DFT results

Task: estimate the LC-ωPBE-D3(BJ)/SMD//B3LYP-D4 result for the aqueous cleavage of the Ga-N bond of Ga(OH)2(H2O)-NHGa(OH)2(H2O) (a cluster model of GaN) by H2O2 (keeping its O-O bond) (3 further explicit waters, etchant at 1 mol/L, a path on which the metal first binds the new group) (remark: this method missed its lab check; includes the metal's uptake of water; the metal may hold too few waters; forms with a further bridge, which can be much lower, were left out).
Answer: Gibbs free energy of the reactant complex relative to the separated reactants at 25 °C -8.7 kJ/mol, free energy at 25 °C of the intermediate with the bond unbroken and a new non-aqua ligand on the metal centre, relative to the isolated reactants -0.4 kJ/mol and G(product complex) − G(separated reactants) at 25 °C -7.8 kJ/mol

Task: estimate the r²SCAN-D4/SMD//B3LYP-D4 result for the aqueous cleavage of the Ge-Si bond of GeH2-Si on an edge of a ten-atom cage cut from silicon and capped with H, as on a (100) face, with Si elsewhere (a cluster model of SiGe) by OH⁻ (3 extra explicit H2O, [etchant] = 1 M, direct route, no adduct) (remark: this method missed its lab check).
Answer: Gibbs free energy of the reactant complex relative to the separated reactants at 25 °C 30.0 kJ/mol, G(intermediate) − G(separated reactants) at 25 °C (bond broken, new group on the center) 85.5 kJ/mol, G(TS2) − G(separated reactants) for H transfer at 25 °C 98.9 kJ/mol and G(product complex) − G(separated reactants) at 25 °C 47.3 kJ/mol

Task: estimate the ωB97M-V/SMD//B3LYP-D4 result for aqueous-phase acidic Si–Br hydrolysis with H₃O⁺ in a Si(SiH₃)₃–Br cluster representing silicon after halogen etching (6 extra explicit H2O, [etchant] = 1 M, associative pathway) (remark: this method missed its lab check; probably too high, as the hydronium must stay beside the bond).
Answer: Gibbs free energy of the reactant complex relative to the separated reactants at 25 °C 31.4 kJ/mol, free energy of activation from the separated reactants to the first transition state at 25 °C (Si–O bond formation with 2 hydrogen transfers) 33.5 kJ/mol, relative Gibbs energy of the intermediate adduct (25 °C, separated reactants taken as zero) 25.6 kJ/mol, Gibbs free energy of TS2 (Si–Br bond cleavage with H transfer) relative to the separated reactants at 25 °C 36.7 kJ/mol and G(product complex) − G(separated reactants) at 25 °C 23.2 kJ/mol

Q: What does r²SCAN-D4/SMD//B3LYP-D4 give for the aqueous cleavage of the Si-O bond of Si(CH3)(OH)2-OSiH3 (a cluster model of a low-k organosilicate) by H3PO4 (4 further explicit waters, etchant at 1 mol/L, associative path) (remark: this method missed its lab check)?
A: The Gibbs free energy of the reactant complex relative to the separated reactants at 25 °C is 10.6 kJ/mol, the Gibbs free energy of the first transition state (Si-O bond formation) relative to the separated reactants at 25 °C is 67.2 kJ/mol, the relative Gibbs energy of the intermediate adduct (25 °C, separated reactants taken as zero) is 62.3 kJ/mol, the Gibbs free energy of TS2 (Si–O bond cleavage with H transfer) relative to the separated reactants at 25 °C is 67.2 kJ/mol and the G(product complex) − G(separated reactants) at 25 °C is 16.2 kJ/mol.

Task: estimate the r²SCAN-D4/SMD//B3LYP-D4 result for the reaction GeH₂(GeH₃)-GeH₃ + HF₂⁻ (Ge-Ge cleavage, aqueous, Ge cluster model) (4 extra explicit H2O, [etchant] = 1 M, direct route, no adduct) (remark: this method missed its lab check).
Answer: Gibbs free energy of the reactant complex relative to the separated reactants at 25 °C 26.6 kJ/mol and G(intermediate) − G(separated reactants) at 25 °C (bond broken, new group on the center) 138.7 kJ/mol

Q: What does ωB97M-V/C-PCM//B3LYP-D4 give for the aqueous cleavage of the Si-Ge bond of Si(GeH3)(SiH3)(OH)-GeH3 (a cluster model of SiGe) by HF (3 further explicit waters, etchant at 1 mol/L, associative path) (remark: this method missed its lab check)?
A: The Gibbs free energy of the reactant complex relative to the separated reactants at 25 °C is 23.7 kJ/mol, the relative Gibbs energy of intermediate 1 (adduct, 25 °C, separated reactants = 0) is 69.7 kJ/mol, the relative free energy of TS2 at 25 °C (Si-Ge cleavage, separated reactants taken as zero) is 85.8 kJ/mol, the free energy of intermediate 2, with the bond cleaved and a new group on the centre, relative to the isolated reactants at 25 °C is 67.1 kJ/mol, the Gibbs energy ΔG of transition state 3 (involving 2 hydrogen transfers) at 25 °C referenced to the reactants at infinite separation is 69.0 kJ/mol and the G(product complex) − G(separated reactants) at 25 °C is -65.7 kJ/mol.

Q: What does ωB97M-V/C-PCM//B3LYP-D4 give for the aqueous cleavage of the Ge-Si bond of GeH2(SiH3)-SiH3 (a cluster model of SiGe) by HF (no further explicit waters, etchant at 1 mol/L, direct path with no adduct) (remark: this method missed its lab check)?
A: The Gibbs free energy of the reactant complex relative to the separated reactants at 25 °C is 27.9 kJ/mol, the activation free energy with respect to the isolated reactants at 25 °C (Ge–Si scission with Ge–F formation and H transfer) is 205.4 kJ/mol and the G(product complex) − G(separated reactants) at 25 °C is -6.3 kJ/mol.

Q: What does ωB97M-V/C-PCM//B3LYP-D4 give for the aqueous Si(OH)₂F-OSi(OH)₃ + HF₂⁻ reaction (Si–O cleavage, SiO₂ cluster model) (2 extra explicit H2O, [etchant] = 1 M, associative pathway) (remark: this method missed its lab check)?
A: The Gibbs free energy of the reactant complex relative to the separated reactants at 25 °C is -13.9 kJ/mol, the Gibbs free energy of the first transition state (Si-F bond formation) relative to the separated reactants at 25 °C is 18.0 kJ/mol, the relative Gibbs energy of the intermediate adduct (25 °C, separated reactants taken as zero) is 1.5 kJ/mol, the Gibbs free energy of TS2 (Si–O bond cleavage with H transfer) relative to the separated reactants at 25 °C is 26.5 kJ/mol and the G(product complex) − G(separated reactants) at 25 °C is -18.6 kJ/mol.

Q: What does PBE0-D3(BJ)/SMD//B3LYP-D4 give for the aqueous cleavage of the Si-N bond of Si(NH2)F2-NHSiH3 (a cluster model of silicon nitride) by OH⁻ with N(CH3)4⁺ (3 further explicit waters, etchant at 1 mol/L, its parts already together, associative path) (remark: this method missed its lab check)?
A: The Gibbs free energy of the reactant complex relative to the separated reactants at 25 °C is 23.6 kJ/mol, the relative Gibbs energy of intermediate 1 (adduct, 25 °C, separated reactants = 0) is -43.2 kJ/mol, the G(TS2) − G(separated reactants) for H transfer at 25 °C is 5.8 kJ/mol, the G(INT2, adduct) − G(separated reactants) at 25 °C is 4.8 kJ/mol and the G(product complex) − G(separated reactants) at 25 °C is -64.3 kJ/mol.

Task: estimate the LC-ωPBE-D3(BJ)/SMD//B3LYP-D4 result for the breaking of the Si-N bond by HF₂⁻(aq) in SiN_x modeled as the cluster SiF₃-N(SiH₃)₂ (2 extra explicit H2O, [etchant] = 1 M, associative pathway) (remark: this method missed its lab check).
Answer: Gibbs free energy of the reactant complex relative to the separated reactants at 25 °C 24.9 kJ/mol, Gibbs free energy difference ΔG at 25 °C of transition state 1 (Si-F formation accompanied by H transfer) with respect to the sum of the isolated reactants 27.3 kJ/mol, relative Gibbs energy of intermediate 1 (adduct, 25 °C, separated reactants = 0) -16.9 kJ/mol, Gibbs energy change from the separated reactants to transition state 2 (formation of the Si–F bond accompanied by hydrogen transfer) at 25 °C 11.5 kJ/mol, G(INT2, adduct) − G(separated reactants) at 25 °C 7.1 kJ/mol and Gibbs energy ΔG of transition state 3 (involving 2 hydrogen transfers) at 25 °C referenced to the reactants at infinite separation 21.4 kJ/mol

Task: estimate the ωB97M-V/C-PCM//B3LYP-D4 result for the aqueous cleavage of the Si-Br bond of Si(SiH3)3-Br (a cluster model of silicon after a halogen's etch) by HF2⁻ (2 further explicit waters, etchant at 1 mol/L, associative path) (remark: this method missed its lab check).
Answer: Gibbs free energy of the reactant complex relative to the separated reactants at 25 °C 18.5 kJ/mol, relative Gibbs energy of the intermediate adduct (25 °C, separated reactants taken as zero) -29.0 kJ/mol and G(product complex) − G(separated reactants) at 25 °C -37.2 kJ/mol

Q: What does LC-ωPBE-D3(BJ)/SMD//B3LYP-D4 give for HF attack on a Si(OH)₂F-OSiH₃ cluster representing SiO₂ with Si–O bond rupture in aqueous medium (2 extra explicit H2O, [etchant] = 1 M, associative pathway) (remark: this method missed its lab check)?
A: The Gibbs free energy of the reactant complex relative to the separated reactants at 25 °C is 19.2 kJ/mol, the free energy of activation from the separated reactants to the first transition state at 25 °C (Si–F bond formation with 2 hydrogen transfers) is 50.9 kJ/mol, the relative Gibbs energy of intermediate 1 (adduct, 25 °C, separated reactants = 0) is 34.2 kJ/mol, the G(TS2) − G(separated reactants) for H transfer at 25 °C is 38.2 kJ/mol, the G(INT2, adduct) − G(separated reactants) at 25 °C is 39.9 kJ/mol and the relative Gibbs energy of TS3 (Si-O scission, 25 °C, separated reactants = 0) is 45.3 kJ/mol.

Task: estimate the r²SCAN-D4/SMD//B3LYP-D4 result for the aqueous oxidation of the Ge-Si bond of Ge(OH)-Si at a corner of a ten-atom cage cut from silicon and capped with H, as on a (111) face, with Si elsewhere (a cluster model of SiGe) by HO2⁻ (3 further explicit waters, etchant at 1 mol/L, multistep oxidation) (remark: this method missed its lab check).
Answer: Gibbs free energy of the reactant complex relative to the separated reactants at 25 °C -1.6 kJ/mol, Gibbs free energy of the first transition state (Si-O bond formation) relative to the separated reactants at 25 °C 23.5 kJ/mol, intermediate Gibbs free energy w.r.t. reactants at infinite separation (unbroken bond, 25 °C) -7.5 kJ/mol, Gibbs energy of the second transition state relative to the separated reactants (Ge-O forms, Ge-Si breaks and O-O breaks, 25 °C) -0.6 kJ/mol and G(product complex) − G(separated reactants) at 25 °C -413.9 kJ/mol

Task: estimate the ωB97M-V/SMD//B3LYP-D4 result for the oxidation of the In–As bond in the InAs cluster model In(OH)₂(H₂O)-AsH₂ by H₂O₂ in aqueous solution (stepwise oxidation mechanism, 4 additional explicit waters, etchant concentration 1 mol/L) (remark: this method missed its lab check; includes the metal's uptake of water; the metal may hold too few waters).
Answer: Gibbs free energy of the reactant complex relative to the separated reactants at 25 °C -20.8 kJ/mol, Gibbs energy of the first intermediate relative to the separated reactants, with the bond whole and no new group other than water on the metal after the oxidant has split, 25 °C -247.7 kJ/mol, ΔG(separated reactants → TS2) at 25 °C with 2 H transfers in TS2 -236.0 kJ/mol, ΔG(Int2) relative to separated reactants at 25 °C, with intact bond and no new group except water on the metal following oxidant splitting -271.1 kJ/mol and G(product complex) − G(separated reactants) at 25 °C -281.9 kJ/mol

Task: estimate the ωB97M-V/SMD//B3LYP-D4 result for the breaking of the Sc-O bond in a cluster model of Sc₂O₃, Sc(OH)F(H₂O)-OSc(OH)₂(H₂O), by HF with H₃O⁺ participation in the aqueous phase (via initial addition of the incoming ligand to the metal, 1 M etchant as a preformed complex, 3 added explicit waters) (remark: this method missed its lab check; includes the metal's uptake of water; the metal may hold too few waters; forms with a further bridge, which can be much lower, were left out).
Answer: Gibbs free energy of the reactant complex relative to the separated reactants at 25 °C -177.4 kJ/mol

Task: estimate the PBE0-D3(BJ)/SMD//B3LYP-D4 result for the aqueous cleavage of the Si-Si bond of SiH3-SiH3 (a cluster model of silicon) by F⁻ (no further explicit waters, etchant at 1 mol/L, associative path) (remark: this method missed its lab check; with so few waters the separated reactants lie too high, so the etchant seems too reactive).
Answer: Gibbs free energy of the reactant complex relative to the separated reactants at 25 °C 12.8 kJ/mol, Gibbs free energy of the first transition state (Si-F bond formation) relative to the separated reactants at 25 °C 20.1 kJ/mol, relative Gibbs energy of the intermediate adduct (25 °C, separated reactants taken as zero) -26.6 kJ/mol and G(product complex) − G(separated reactants) at 25 °C 17.2 kJ/mol